1. gaseous Si(O)Me⁺, singlet, cation of: methyloxosilicon: ωB97X-D3(BJ) Si–O distance 1.485 Å, Si–C distance 1.822 Å, C–Si–O valence angle 180 deg
2. polar o-ZrO₂ co-doped on the cation sublattice with Zn (3.12%) and W (3.12%), stress-free, one quasi-random Zr30ZnWO64 cell: HSE06 hybrid DFT (remark: not checked against measurements) cell length a 5.271 Å, lattice constant b 5.050 Å, lattice constant c 5.079 Å
3. zinc-blende InAs (F-43m), Ta on In's site, charge +2, no free-carrier scattering: PBEsol (partly with r2SCAN force constants) + T-matrix and Boltzmann transport (remark: the same calculation in r2SCAN missed its lab check on dopants that give free carriers; the defect's scattering is probably a little low; the change in the bonds probably reaches beyond the atoms calculated; from a small supercell, whose images affect the defect strongly; the host's gap nearly or wholly closes in this functional) lattice thermal conductivity at 300 K for a defect concentration of 1 × 10¹⁷ cm⁻³ 20.8 W/m-K, lattice component of the thermal conductivity at 300 K with 1 × 10¹⁸ defects per cm³ 20.5 W/m-K, lattice thermal conductivity at 300 K for a defect concentration of 1 × 10¹⁹ cm⁻³ 18.4 W/m-K, kph (300 K, defect conc. 1e20 cm⁻³) 11.1 W/m-K, lattice thermal conductivity (LTC) with 1 × 10^21 defects/cm^3 at T = 300 K 4.68 W/m-K
4. GaInO₄Zn (No. 160), Ca incorporated on the Ga sublattice (Ca(Ga)), ordered model, charge -1, no free-carrier scattering, 1e20 defects/cm³, averaged over directions: HSE06 (partly with r2SCAN force constants) + T-matrix and Boltzmann transport (remark: the same calculation in r2SCAN missed its lab check on dopants that give free carriers; the defect's scattering is probably a little low; the real, disordered material conducts heat much less well) κL (300 K, defect IFC perturbation only) 22.4 W/m-K
5. gas-phase reaction AlMe2Et → AlHMe2 + C2H4: r2SCAN-D4//PBE0-D3(BJ) (remark: not checked against measurements) heat of reaction at 298 K (ΔH, negative if exothermic) 126.8 kJ/mol
6. oxygen interstitial (O_i) in amorphous In-Zn oxide with In:Zn = 1:1, at a site where it rests at charge 0 as a peroxide ion, with O bonded to Zn at 1.98 Å, Zn at 2.10 Å, In at 2.62 Å, and O bonded to Zn at 2.03 Å, In at 2.11 Å: HISS (remark: a learned potential made the glass; not checked against measurements, and a related check on crystals missed; one site in one model) (0/2-) transition level below the conduction band 0.93 eV, (0/2-) transition level above the valence band 1.82 eV
7. gas-phase dissociative ionization e⁻ + MoOCl(NEtMe) → MoOCl + NEtMe⁺ (rearranged) + 2 e⁻: B2GP-PLYP-D3(BJ)//ωB97X-D3(BJ) (remark: not checked against measurements; a ground state's spin is unsure) 0 K thermochemical threshold energy 8.69 eV
8. gaseous SiH2(NEt2), name: (diethylamido)dihydridosilicon: ωB97M-V//ωB97X-D3(BJ) (remark: not checked against measurements) IP_vert 6.84 eV, AIE 6.04 eV, electron affinity at the fixed neutral geometry 0.39 eV, adiabatic electron affinity Eea 1.18 eV, VDE (anion) 1.98 eV
9. clean MgO(100), O atom (bonded to H and C, and to Mg of the surface) of intact adsorbed HCOOH, coverage 0.71 per nm²: r2SCAN on r2SCAN+rVV10 geometries (remark: at best metastable, as a reacted form is lower) Bader atomic charge q(O) in the electronic ground state -1.19 e, Bader charge on O in the core-hole state, including the charge of the hole -0.80 e, screening electrons gained by the adsorbate with the core hole (Bader count, which overstates charge transfer) 0.22
10. unsupported (101) nanosheet comprising 8 cationic layers of orthorhombic Pca21-ZrO₂, polar axis c, with 3 HCl taken up on each face per 37 Å² cell: r2SCAN+rVV10 (remark: not checked against measurements; it may have no barrier to the lower form; only metastable) mean bond length of Cl bound to 1 cation (at the polarization's negative face) 2.48 Å, mean Bader charge of Cl bound to 1 cation (at the polarization's negative face) -0.66 e, mean cation–Cl bond length for 2-coordinate Cl on the negatively polarized surface 2.61 Å, average partial charge (Bader) of Cl with cation coordination number 2 at the negative polar surface -0.67 e, mean cation–O bond length for 3-coordinate O on the negatively polarized surface 2.11 Å, average partial charge (Bader) of O with cation coordination number 3 at the negative polar surface -1.31 e
11. the gas-phase abstraction Ru(EtCp)2 + OH → Ru(cyclo[C(CH2CH2)CHCHCHCH])(EtCp) + H2O: PBE0-D3(BJ)//ωB97X-D3(BJ) (remark: the same calculation in ωB97M-V missed its lab check on activation energies) enthalpy of activation at 298 K (doublet pathway, from separated reactants) -21.4 kJ/mol
12. amorphous In-Ga-Zn oxide (In:Ga:Zn = 1:2:1), In atom (bonded to 6 O; to 5 O without the defect; 2.58 Å from the defect) at interstitial H (charge +1; as a hydroxyl; nearest metals Zn at 2.4 Å, In at 2.6 Å, In at 2.6 Å, Ga at 2.9 Å and Ga at 3.0 Å): HSE06 on r2SCAN geometries (remark: such values missed their lab check, which had only other elements; a learned potential made the glass) ¹¹⁵In nuclear quadrupole coupling constant (C_Q) -200 MHz
13. gaseous MgClI, name: chloroiodomagnesium: binary-encounter-Bethe (BEB) theory on Hartree-Fock orbitals with an ωB97M-V threshold (remark: not checked against measurements) peak electron-impact TICS 11.3 Å², energy of the electron-impact ionisation cross-section maximum 56 eV
14. metal–ferroelectric–metal stack (P4mm BaTiO₃ (001) film, RuAl (001) electrodes with Ru termination, short-circuited), 17 cation planes thick, ending in BaO, CsCl-type RuAl strained to fit the film, abrupt single-domain model, planes counted from the interface that the polarization points away from: r2SCAN+rVV10 (remark: not checked against measurements; the electrode is strained by up to 5.9%) layer-resolved out-of-plane cation–anion polar shift (cation layer 7) 0.11 Å, layer-resolved out-of-plane cation–anion polar shift (cation layer 8) 0.13 Å, layer-resolved out-of-plane cation–anion polar shift (cation layer 9) 0.11 Å, layer-resolved out-of-plane cation–anion polar shift (cation layer 10) 0.13 Å, layer-resolved out-of-plane cation–anion polar shift (cation layer 11) 0.11 Å, layer-resolved out-of-plane cation–anion polar shift (cation layer 12) 0.13 Å
15. reaction of Si(NH₂)₃-NHSi(OH)₃ (SiN cluster model) with liquid water to break the Si-N bond, 3 further explicit waters, in pure water, associative path: r2SCAN-D4/SMD//B3LYP-D4 (remark: this method missed its lab check) Gibbs free energy of the reactant complex relative to the separated reactants at 25 °C -3.3 kJ/mol, Gibbs free energy of the first transition state (Si-O bond formation and H transfer) relative to the separated reactants at 25 °C 39.5 kJ/mol, Gibbs free energy of the first intermediate (adduct) relative to the separated reactants at 25 °C -15.7 kJ/mol, ΔG of TS2 vs. separated reactants (H transfer, 25 °C) 12.5 kJ/mol, Gibbs free energy of the second intermediate (adduct) relative to the separated reactants at 25 °C -19.8 kJ/mol, ΔG(INT3, adduct) vs. separated reactants at 25 °C -0.8 kJ/mol
16. magnesium atom replacing gallium in a free-standing GaSe monolayer: rev-vdW-DF2 (remark: such values missed their lab check) (+/0) donor level above the valence band 0.07 eV, (+/0) donor level below the conduction band 1.79 eV, vacuum-referenced (+1/0) charge transition level -5.95 eV, (0/-) acceptor level above the valence band 0.75 eV, (0/-) acceptor level below the conduction band 1.11 eV, vacuum-referenced (0/-1) charge transition level -5.27 eV
17. Al₂Ti (No. 65), with the a axis shorter than b: DFT (PBEsol) (remark: not checked against measurements) a-axis ρ₀λ figure of merit in the constant-mean-free-path approximation 14.4 ×10⁻¹⁶ Ω m², resistivity–mean free path product for transport along b, constant-λ approximation 20.1 ×10⁻¹⁶ Ω m², ρ₀λ product along c (constant mean free path approximation) 24.2 ×10⁻¹⁶ Ω m², direction-averaged ρ₀λ product (constant mean free path approximation) 18.7 ×10⁻¹⁶ Ω m²
18. Al(C₂H₅)₃Cl on the mixed aluminum/rhodium-terminated RhAl (110) surface: RPBE//rev-vdW-DF2 (remark: the same calculation in rev-vdW-DF2 missed its lab check) energy of formation from Al(s), CH₄(g), HCl(g) and H₂(g) 4.23 eV
19. bare Cu(111), B atom (in BBr2; bonded to 2 Br, and to 3 Cu of the surface) of reacted BBr3 (split into BBr2 (on Cu) and Br (on Cu)), coverage 1.14 per nm²: r2SCAN+rVV10 (remark: other products may be lower) smallest bonded B–Br distance 1.98 Å, largest bonded B–Br distance 2.02 Å, minimum adsorbate–substrate bond length d(B–Cu) 2.04 Å, largest B(adsorbate)–Cu(surface) bond distance 2.19 Å, z coordinate relative to the highest non-hydrogen atom of the slab without adsorbate 1.6 Å
20. P-doped silica glass (PSG, atomic P/Si = 1/8, Si₃₂P₄O₇₄ supercell), one Ar atom, at one cell's bottleneck, in a ring of 9 Si, 1 P and 10 O atoms, centred 2.23 Å from the nearest atom of the undisturbed glass, closest contact Ar to O 2.70 Å: PBE0-D3(BJ) on r2SCAN+rVV10 geometries (remark: not checked against measurements; the glass is a bond-switching model) overall permeation barrier along the optimal minimum-energy path (MEP) through the glass, referenced to the isolated gas species 1.08 eV, ETS − E_min for diffusion (TS: highest point of the easiest path through the glass, min: lowest-energy site) 1.11 eV
21. Ga-doped wurtzite Al₀.₆₇Sc₀.₃₃N with Ga on 16.7% of cation sites, (0001) film at -1% biaxial strain, one quasi-random Al24Sc16Ga8N48 cell, lowest unconstrained path found for polarization reversal in 48 formula units: r2SCAN meta-GGA (remark: not checked against measurements) energy barrier for polarization reversal 69.8 meV per formula unit
22. B at the Σ13(431)[1̄11] symmetric tilt GB in bcc Mo, interstitial, 3.95 solute atoms per nm²: LAK + Landauer transport (remark: the same calculation in r2SCAN missed its lab check on pure metals' clean boundaries; the solute changed the boundary's structure; may not be converged) ΔRA relative to the clean boundary -0.045 fΩ m², area-normalized resistance 0.818 fΩ m², mean electron reflection probability 48.2 %, Landauer conductance divided by cross-sectional area 0.5893 ×10¹⁵ S/m²
23. wurtzite Al₀.₆₇Sc₀.₃₃N doped with Hf (6.25% of cation sites), charge-compensated by cation vacancies (2.08% of cation sites), stress-free, one quasi-random Al28Sc16Hf3N48 cell: HSE06 hybrid DFT longitudinal acoustic velocity along c (open circuit) 7.89 km s⁻¹
24. dissociative electron ionisation of an isolated HfHF molecule into HfH⁺, atomic fluorine and 2 outgoing electrons: PBE0-D3(BJ)//ωB97X-D3(BJ) (remark: not checked against measurements) 0 K thermochemical threshold energy 13.49 eV